A Ga atom (bonded to 4 O at 1.85 to 1.92 Å) (the higher in coupling of 2 such) in amorphous phase of In-Ga-Zn-O with 4:2:3 cation stoichiometry (quenched sample no. 2, free of defects) was studied in r2SCAN with semicore states (remark: such values missed their lab check; a learned potential made the glass), where its gallium-71 quadrupolar coupling C_Q equals 17.2 MHz.
H atom transfer from adsorbed CH3NCH to the Al-terminated θ-CuAl2(001) surface, leaving CH2NCH* was studied in harmonic transition-state theory on r2SCAN+rVV10//rev-vdW-DF2 (remark: the same calculation in rev-vdW-DF2 missed its lab check on barriers), where its log10 of the rate constant of the forward reaction in s⁻¹ at 200 °C equals 3.3, its log10 of the rate constant of the forward reaction in s⁻¹ at 300 °C equals 4.9, its log10 of the rate constant of the forward reaction in s⁻¹ at 400 °C equals 6.0 and its log10 kb (s⁻¹ per site, unit coverages) at 300 °C equals 7.7.
the second transition state in the aqueous cleavage of the Sc-O bond of Sc(OH)2(H2O)-OSc(OH)2(H2O) (a cluster model of Sc2O3) by HF2⁻ (3 further explicit waters, etchant at 1 mol/L, a path on which the metal first binds the new group; at this point: Sc-F forms) was studied in ωB97M-V/SMD//B3LYP-D4, where its Wiberg index of the scissile Sc–O bond to the leaving group equals 0.39, its central Sc atomic charge (IAO) equals 1.40 e, its IAO partial charge of the leaving oxygen atom equals -0.86 e and its WBI of the forming Sc–F bond equals 0.07.
Zr on Al's site in α-Al2O3 (space group R-3c) (charge +1) was studied in r2SCAN (remark: such values missed their lab check), where its O 1s binding-energy shift from the defect-free crystal in the initial-state approximation (average of 3 atoms 2.0 Å from the defect center) equals 0.91 eV, its O 1s binding-energy shift from the defect-free crystal in the initial-state approximation (average of 3 atoms 2.1 Å from the defect center) equals 0.66 eV and its O 1s binding-energy shift from the defect-free crystal in the initial-state approximation (average of 3 atoms 3.2 Å from the defect center) equals 0.49 eV.
the reaction SiBr3CH3* → SiBr2CH3* + Br* on Mo(110) was studied in optB88-vdW//rev-vdW-DF2 (remark: not checked against measurements), where its reaction energy for separately adsorbed reactants and products equals -1.38 eV.
Within optB88-vdW//rev-vdW-DF2, COH(ads) on Co(0001) (remark: the same calculation in rev-vdW-DF2 missed its lab check) is found to have a formation energy relative to CH4(g), H2O(g) and H2(g) of 1.33 eV.
Within RPBE//rev-vdW-DF2, the loss of one H atom from adsorbed CH3NH2 to the Al/Ni-terminated NiAl(110) surface, leaving CH2NH2* and H* (remark: not checked against measurements) is found to have a reaction energy for separately adsorbed reactants and products of 0.88 eV.
a dangling bond on an N atom bonded to two Si, near the Si3N4–Si(001) interface (1.6 Å into the amorphous Si3N4 from interface 1, total charge 0, reaction: N• + H2 → N-H + H) was studied in r2SCAN + transition-state theory with a kT/h prefactor (remark: one path at one site in one model; the bonds that change differ from those named; not checked against measurements), where its log₁₀ of the forward reaction rate (s⁻¹) including zero-point energy at 125 °C equals -1.5, its log₁₀ of the forward reaction rate (s⁻¹) including zero-point energy at 400 °C equals 4.6, its log10 kr (s⁻¹, ZPE-corrected, T = 125 °C) equals 4.2 and its log10 kr (s⁻¹, ZPE-corrected, T = 400 °C) equals 8.0.
Within ωB97M-V//r2SCAN+rVV10, MoF6 on hydroxylated m-HfO2(-111) (2.3 terminal OH, 2.3 bridging OH, 2.3 H2O per nm²) (molecular adsorbate, areal density 0.76 nm⁻²) (remark: not checked against measurements; a bond of the surface opens) is found to have an adsorption energy, negative when adsorption is favourable of -2.56 eV.
the gas-phase ion-pair formation e⁻ + nHexNH2 → CH3CH2CH2CH2CH2⁻ + CH2NH2⁺ + e⁻ (parent molecule: hexylamine) was studied in B2GP-PLYP-D3(BJ)//ωB97X-D3(BJ) (remark: not checked against measurements), where its thermodynamic threshold energy at 0 K equals 9.72 eV.
Within r2SCAN+rVV10, AsH3 adsorbed on bare rutile TiO2(110) (coverage 0.87 per nm², intact) is found to have a shortest As(adsorbate)-Ti(surface) bond length of 2.83 Å and a maximum change in As–H bond length upon adsorption of -0.013 Å.
An In atom (bonded to 6 O at 2.16 to 2.26 Å) in amorphous In-Ga-Zn oxide (In:Ga:Zn = 2:1:1) (defect-free, quenched sample 2) was studied in r2SCAN (remark: such values missed their lab check, which had only other elements; a learned potential made the glass), where its ¹¹⁵In quadrupole coupling C_Q (eQV_zz/h) equals 73 MHz and its asymmetry parameter η of the electric field gradient tensor equals 0.26.
the reaction Ni(OH)2(g) + e⁻ → Ni(OH)(g) + OH⁺(g) + 2e⁻ was studied in B2GP-PLYP-D3(BJ)//ωB97X-D3(BJ) (remark: not checked against measurements; spin-contaminated; an electronic state is unsure), where its thermodynamic threshold energy at 0 K equals 17.36 eV.
a wurtzite Al0.67Sc0.33N(0001) capacitor with short-circuited W(110) electrodes (6 cation planes thick, ordered alloy with zigzag chains of the rarer cation, bcc W strained to fit the film, abrupt single-domain model, planes counted from the interface that the polarization points away from) was studied in r2SCAN+rVV10 (remark: not checked against measurements), where its DOS(EF) of cation plane 1 equals 0.046 per eV per cation, its DOS(EF) of cation plane 2 equals 0.0045 per eV per cation, its DOS(EF) of cation plane 3 equals 0.00079 per eV per cation, its DOS(EF) of cation plane 4 equals 0.0012 per eV per cation, its DOS(EF) of cation plane 5 equals 0.0091 per eV per cation and its DOS(EF) of cation plane 6 equals 0.042 per eV per cation.
a two-atom system of uncharged Sr and Ba in free space (lowest-lying state found, central collision (b = 0), energy in the centre-of-mass frame) was studied in scalar-relativistic CCSD(T) (remark: not checked against measurements), where its classical turning point at 1 eV equals 3.396 Å, its classical turning point at 10 eV equals 2.048 Å, its classical turning point at 30 eV equals 1.676 Å, its classical turning point at 100 eV equals 1.299 Å, its classical turning point at 300 eV equals 0.982 Å and its classical turning point at 1000 eV equals 0.706 Å.
Within r2SCAN-D4/SMD//B3LYP-D4, the aqueous cleavage of the Ge-H bond of GeH(SiH3)2-H (a cluster model of SiGe) by F⁻ (3 further explicit waters, etchant at 1 mol/L, an alternative to the lowest path found, direct path with no adduct) (remark: this method missed its lab check; ωB97M-V's barriers for Ge and SiGe are far above those from measured etch rates) is found to have a ΔG‡(25 °C, largest rise from reactants or any earlier minimum) of 176.1 kJ/mol.
Within r2SCAN with HSE06 band edges + a hydrogenic model with r2SCAN's band mass, C(As) in CuAu-I Ga0.5Al0.5As (ordered alloy) (remark: this method missed its lab check) is found to have a (0/-1) level relative to the valence band maximum of 0.04 eV and a (0/-1) level's depth below the conduction band minimum of 1.81 eV.
the B20 CoSi(001) / 4 atomic planes of bcc Ta(110) / B20 CoSi(001) junction (stacking sequence from the bottom, 5:12:5 surface-cell match, coherency strain at most 3.2%, relative azimuthal rotation of close-packed rows between neighbours 8° then 8°) was studied in r2SCAN + Landauer transport (remark: this method missed its lab check on sharp joins of pure metals; an idealized interface; may not be converged; sensitive to the cell, as the crystal has few channels), where its resistance–area product (RA) equals 49.8 fΩ m², its average probability of electron reflection equals 76.0 % and its Landauer conductance per unit cross-sectional area equals 0.01527 ×10¹⁵ S/m².
the reaction Mo(N(CH3)2)4(NH2)* → Mo(N(CH3)2)3(NH2)* + N(CH3)2* on Mo/N-terminated β-Mo2N(001) was studied in rev-vdW-DF2 (remark: this method missed its lab check), where its Ea from the adsorbed reactant equals 0.16 eV.
Hf(NO3)4 adsorbed on methylated amorphous SiO2 as a model for SiOCH, with 2.8 Si–CH3 nm⁻² and 1.4 OH nm⁻² (cell footprint 1.45 nm²) was studied in transition-state theory on rev-vdW-DF2//r2SCAN+rVV10 (remark: not checked against measurements; one patch of a glass that a learned potential made; the slab may have a lower form), where its molecular desorption activation energy from the local Arrhenius slope at 250 °C equals 0.71 eV, its decadic logarithm of the molecular desorption rate constant in s⁻¹ at 150 °C equals 10.9 and its decadic logarithm of the molecular desorption rate constant in s⁻¹ at 250 °C equals 12.5.
orthorhombic Pbcn (non-polar) Hf0.5Zr0.5O2 doped with Mo at a 12.5% cation-site fraction, charge balanced by cation vacancies at a 6.25% cation-site fraction (zero stress, one Zr14Hf12Mo4O64 special quasirandom structure (SQS)) was studied in r2SCAN+rVV10 (remark: not checked against measurements), where its energy above the polar orthorhombic phase (Pca2_1) equals -11.0 meV per formula unit.
Within transition-state theory on optB88-vdW//r2SCAN+rVV10, the reaction Ru(chd)(CO)3 → C9H7O3Ru* + H* (by C-H scission, on the surface's metal atoms; Ru(chd)(CO)3 = tricarbonyl(1,3-cyclohexadiene)ruthenium) at a full inhibitor layer of acetylacetone (enol) (bound by Hacac → C5H7O2* + ½ H2; 3.4 per nm²), less one molecule per cell, on TiN(100) (clean surface) (cell footprint 1.78 nm², gas pressure set to 10 Pa) (remark: not checked against measurements; from a constrained structure, not a true saddle; its electronic state is in doubt; with estimated vibrations) is found to have an Ea(from adsorbed state, 250 °C) in the Arrhenius rate law of 2.00 eV and a log10(k/s⁻¹) from the adsorbed state at 250 °C of -7.0.
Within ωB97M-V//PBE0-D3(BJ), gaseous Ga(OtBu) is found to have an electronic ground-state spin multiplicity of 1.
[Mn(C2H3N3)(H2O)5]2+ in water (octahedral, sextet, ligand bound by 1 ring N, protonated at ring N; ligand, in any protonation state: 1,2,4-triazole) was studied in B3LYP-D4/C-PCM with no outer waters, where its O–H distance for the bond involving the most positive hydrogen atom equals 0.971 Å, its ZPVE equals 476.3 kJ/mol and its co-ordination number of the manganese centre equals 6.
Within transition-state theory on r2SCAN-D4//PBE0-D3(BJ), the gas-phase reaction CoCp(cod) + H2 → CoH(cod) + CpH (cod: 1,5-cyclooctadiene) (remark: not checked against measurements; the saddle lies below the separated products; a ground state's spin is unsure; the products need a change of spin; oxidative addition wasn't searched) is found to have a base-10 logarithm of the per-molecule reaction rate in s⁻¹ at 200 °C and p(co-reactant) = 100 Pa of -19.4, a base-10 logarithm of the per-molecule reaction rate in s⁻¹ at 300 °C and p(co-reactant) = 100 Pa of -15.2 and a base-10 logarithm of the per-molecule reaction rate in s⁻¹ at 400 °C and p(co-reactant) = 100 Pa of -12.3.
Within RPBE on rescaled PBEsol geometries, a freestanding [100]-oriented nanowire, 1.74 nm in diameter, of cobalt monoaluminide (space group No. 221) (60 atoms/cell, cell formula Al30Co30) (remark: another spin state competes) is found to have a highest atom-resolved magnetic moment of 1.51 Bohr magnetons, a minimum atomic magnetic moment m_min (negative when opposite to the largest moment) of -1.51 Bohr magnetons and a signed sum of atomic magnetic moments in the 60-atom cell of 0.00 Bohr magnetons.
the gas-phase ion-pair formation e⁻ + SiMe3(SMe) → SiMe2(SMe)⁺ + CH3⁻ + e⁻ was studied in r2SCAN-D4//ωB97X-D3(BJ) (remark: not checked against measurements), where its thermodynamic threshold energy at 0 K equals 9.75 eV.
the reaction SiH4* + Cl* → SiH3* + HCl* on Si-terminated TaSi2(10-12) was studied in r2SCAN+rVV10//rev-vdW-DF2 (remark: not checked against measurements), where its reaction energy for separately adsorbed reactants and products equals 1.15 eV.
NbCl4⁻ formation from gaseous Nb(SiH3)Cl4 by electron-induced dipolar dissociation with loss of SiH3⁺ was studied in ωB97M-V//ωB97X-D3(BJ) (remark: not checked against measurements; far from the other functionals), where its thermodynamic threshold energy at 0 K equals 6.65 eV.
Within a collision-limit estimate on PBE0-D3(BJ) with Lindemann falloff, the gas-phase reaction CH3I → CH3 + I (remark: not checked against measurements) is found to have a decadic logarithm of the maximum rate coefficient in s⁻¹ at 300 °C in 100 Pa of N2 of -9.1.
a 3-atom Rh cluster on the β-Si3N4(10-10) surface terminated by 4.5 NH2 and 4.5 NH per nm² (unreacted on the surface) was studied in PBEsol (remark: the same calculation in r2SCAN+rVV10 missed its lab check; may include a change of the surface itself; the flat form isn't level), where its energy of the heaped or upright form less the flat-lying form equals 0.29 eV.
Within PBEsol ΔSCF on r2SCAN+rVV10 geometries, an O atom (bonded to Ru) of intact adsorbed RuO4 on bare Rh(111) surface (surface concentration Γ = 1.01 nm⁻²) (remark: not checked against measurements; partly dissociated, with a bond stretched by over 18%; at best metastable, as a reacted form is lower) is found to have an O 1s binding energy plus the adsorbate-free surface's work function minus the 1s binding energy of O bonded to Ru in gaseous RuO4 of -4.43 eV.